DFT results

Br6PdSr (R-3); SevenNet-l3i5 (machine-learned potential); Voigt–Reuss–Hill shear modulus: 5.61 GPa; Hill-averaged Young's modulus: 15.35 GPa; elastic stiffness constant C11: 25.85 GPa; elastic stiffness constant C12: 14.24 GPa; elastic stiffness constant C13: 16.37 GPa; elastic stiffness constant C33: 27.49 GPa
Al2Cu2GeO6 (C2/m); DFT-PBEsol; theoretical Eg: 1.5 eV
RbZnP (P-6m2); DFT-PBEsol (remark: without LO-TO splitting); ω_max(Γ): 319 cm-1
Sc3IrRhPb (I4/mmm), I4/mmm order with 100% unlike pairs; DFT (LDA) (remark: doubtful: it includes the strain energy of another functional's geometry); formation energy per atom: -0.8 eV/atom